Compound, Symmetry, Method, Crystal density [g/cm3], Decomposition energy ΔE_d (compound minus competing phases) [meV atom⁻¹], Atomization energy per atom [eV atom⁻¹], DOS at E_F [per eV per atom]
Y₃C₁₂P₂, No. 166, r²SCAN+rVV10, 3.67, 35, 7.12, 0.17